First-principles data

Formula; Space group; Functional; Remark; Lowest zone-center optical phonon frequency (negative if imaginary) [cm^-1]
ordered W0.5Mo0.5S0.5Se1.5; Pmc21, orthorhombic; rVV10; -; 22.69
silver arsenide (Ag8As); I4/mmm, tetragonal; MACE-MPA-0 (machine-learned potential); -; 69.61
intermetallic MoNi2Cu; P4/mmm, tetragonal; PBEsol; -; 147.7
intermetallic BaPtGa3; I4mm, tetragonal; PBEsol; -; 73.12
intermetallic SrMgAg2In2; P-3m1, trigonal; PET-OMat-S (machine-learned potential); -; 40.92
intermetallic Mg2Pt3Pd8; P-1, triclinic; PBEsol; -; 79.17
Sc2HfCu; P4/mmm; PBEsol; -; 105.4
intermetallic AgInSn2; P4/mmm, tetragonal; PBEsol; -; 39.97
AuAlClBr3; P1; rVV10; -; 38.08
ScAl2Si; I-4m2; PBEsol; -; 141.2
PtSbAs; P21/c; PBEsol; -; 72.23
yttrium gold telluride (Y5AuTe4); I4/m, tetragonal; PET-OMAD-S (machine-learned potential); -; 48.55
ordered Ga0.6Al0.4As0.6Sb0.4; Cm, monoclinic; PBEsol; -; 50.52
intermetallic Ba2MgAu; P4/mmm, tetragonal; PET-OMat-S (machine-learned potential); -; 49.04
lead cadmium sulfide (Pb5CdS6); C2/m, monoclinic; PBEsol; -; 47.93
Nb7Fe6; R-3m; MEAM (force field); -; 80.30
intermetallic Ti2NbAl9; Immm, orthorhombic; PBEsol; -; 171.0
intermetallic ScZr5Zn4; P4/mmm, tetragonal; PBEsol; -; 54.35
intermetallic Mg2PdAl; P63/mmc, hexagonal; PET-MAD-S 1.6 (machine-learned potential); -; 93.98
ZrCoCu2; I4/mmm; EAM (force field); doubtful: it relaxed to a cell whose proportions differ from the given one's by over 8%; 138.4
intermetallic ScCr2Ga4; I4/mmm, tetragonal; PBEsol; -; 103.9
Pt4PdAu; P4/mmm; PET-MAD-S 1.6 (machine-learned potential); -; 38.02
chalcopyrite CdSiSb2; -; PBEsol; -; 34.24
Zr6PdTe2; P-62m; PET-MAD-S 1.6 (machine-learned potential); -; 91.73